Within HSE06, CFeGaLa2 in P4/mmm, #123 is found to have a calculated band gap Eg of 0.00 eV.

Within PBEsol, AgAuIn4Yb2 in Amm2, #38 (+1.5% axial strain in the [010] direction) is found to have an energy relative to the unstrained structure of 1.055 meV atom⁻¹ and a stress along the uniaxial loading direction (positive for tension) of 1.074 GPa.

AsS (arsenic monosulfide) in C2/c, #15 was studied in r2SCAN (remark: doubtful), where its electron effective mass equals 0.66 m_0.

Within LDA, wurtzite cadmium selenide in P63mc, #186 is found to have an electron effective mass of 0.05 m_0. Experimentally, it has an electron mass of 0.13 m_e (wurtzite, 300 K).

CaO4Pb3 in Cmmm, #65 was studied in r2SCAN, where its mass density equals 8.956 g/cc, its ⟨dNN⟩ equals 2.507 Å, its unit-cell edge length a equals 7.279 Å, its unit-cell parameter b equals 10.25 Å, its length of lattice vector c equals 3.608 Å and its average distance from the Pb site to its 6 nearest neighbors equals 2.600 Å.

Within PBEsol, CdMgSe3Zn in P63mc, #186 (at 6 gigapascals) is found to have a C13 of 63.93 GPa, a C33 of 119.0 GPa, a C44 of 9.02 GPa, a Poisson's ratio (Hill) of 0.427, a longitudinal sound speed in the polycrystalline material of 4.261 km s⁻¹ and a transverse elastic wave velocity in the polycrystal of 1.523 km s⁻¹.

I6MgSn2 in C2/m, #12 was studied in r2SCAN+rVV10, where its heat of formation equals -1.01 eV/atom.

ordered Cd0.25Zn0.75S0.75Se0.25 in P3m1, #156 was studied in LDA, where its hole effective mass mh* harmonically averaged over directions equals 0.358 m_0.

Within r2SCAN, TaTi2 in P63/mmc is found to have a heat of formation of 0.18 eV/atom.

Mg2O6TaY in R3, #146 was studied in TASK, where its calculated band gap Eg equals 5.60 eV.

Within GFN1-xTB (tight binding), C4CrTiV2 in R3m, #160 (ε_biax = +1.5% in the (0001) plane) is found to have an average volume per atom of 8.6 Å³ per atom.

BeHg3Se2Te2 in Cmm2 was studied in r2SCAN, where its hole effective mass mh* harmonically averaged over directions equals 0.688 m_0.

L12 AgPt3 (+0.75% axial strain in the [111] direction) was studied in M11-L, where its Fermi-surface average of vF equals 4.326 10⁵ m/s.

Zr2VN3 in Immm was studied in r2SCAN, where its net spin moment equals 0.33 μB per atom.

Within HSE06, ordered Si0.5Sn0.5 in P-3m1, #164 (-1% axial strain in the [11-20] direction) is found to have an energy relative to the unstrained structure of 0.997 meV atom⁻¹ and a stress along the uniaxial loading direction (positive for tension) of -1.168 GPa.

Within TM, VCuO2 in P63/mmc (on the lattice of ScCuO2) (remark: doubtful: the gap is so narrow that the bands may be crossed or inverted) is found to have a calculated band gap Eg of 0.12 eV.

Li8Cu in I4/mmm (+2% biaxial strain in the (100) plane) was studied in PET-OMat-S (machine-learned potential), where its average volume per atom equals 17.9 Å³ per atom.

Within MACE-MPA-0 (machine-learned potential), Sc4RuCo2Zn in R-3m is found to have a bulk modulus B0 of 108 GPa.

HfN4VZr2 in Cm, #8 was studied in MACE-MPA-0 (machine-learned potential), where its average volume per atom equals 11.3 Å³ per atom.

Within r2SCAN, C5MoSi2Ta2 in P3m1, #156 (P3m1-ordered, unlike-pair fraction 36%) is found to have a heat of formation of 0.03 eV/atom.

Within PBEsol+DMFT, ordered Hf0.5Ti0.5Au in C2/m, #12 (uniaxial strain ∥ [100]: +3.6%, transverse dimensions constant) is found to have a largest paramagnetic-state d-shell local moment at long times of 0.963 μB, a largest unscreened (instantaneous) d-shell local moment of 1.842 μB and an effective mass enhancement of 1.872.

Within PBEsol+D3(BJ), CdCl6CsIn in P312, #149 is found to have a heat of formation of -1.47 eV/atom.

Within mBEEF, Li3PdGa3Sn2 in P-62m (remark: doubtful) is found to have a mean density of states in a window of roughly ±0.2 eV centred on EF of 0.323 states/eV per atom.

ordered V3Al0.5Ga0.5 in P-4m2, #115 was studied in PBEsol, where its unit-cell edge length a equals 4.771 Å, its length of lattice vector c equals 9.349 Å, its mass density equals 6.280 g/cc, its ⟨dNN⟩ equals 2.398 Å, its shortest V–neighbor distance in the first coordination shell equals 2.292 Å and its largest V–ligand distance in the first coordination shell equals 2.936 Å.

MgGe2O5 in Cmcm was studied in rigid-ion Morse (force field) (remark: without LO-TO splitting), where its highest optical phonon frequency at Γ equals 926 cm-1.

AsCl3Hg3 in Pm, #6 was studied in GAM, where its heat of formation equals -0.38 eV/atom.

Within MS2, HgK4P2 in R-3m, #166 (remark: doubtful: it includes the strain energy of another functional's geometry) is found to have a heat of formation of -0.41 eV/atom.

Within HSE06, Ba6Bi3Se2 in I4/mmm is found to have a mean density of states in a window of roughly ±0.4 eV centred on EF of 0.265 states/eV per atom.

Within DD-PBE0, Ba2SeTe in P4/nmm is found to have a calculated band gap Eg of 2.50 eV.

B2Ga2Ru3 in Cmmm, #65 (+3.6% axial strain in the [001] direction) was studied in HSE06, where its mean density of states in a window of roughly ±0.2 eV centred on EF equals 0.347 states/eV per atom, its energy relative to the unstrained structure equals 14.73 meV atom⁻¹ and its stress along the uniaxial loading direction (positive for tension) equals 10.50 GPa.

Within PBEsol, AlAs2Ga2P in Imm2, #44 (-3% biaxial (010) strain at constant perpendicular cell length) is found to have a ⟨dNN⟩ of 2.360 Å, a shortest P–neighbor distance in the first coordination shell of 2.329 Å and a largest P–ligand distance in the first coordination shell of 2.346 Å.

Within HSE06, Ag7Cu in Fm-3m is found to have a mean density of states in a window of roughly ±0.2 eV centred on EF of 0.258 states/eV per atom.